Si3GeSn2 in Imm2, (100) surface, 8.3 Å film, hydrogen-capped; PBE; distance between the slab's top and bottom atomic planes, not counting H: 6.361 Å; d_min (non-H atoms only): 2.357 Å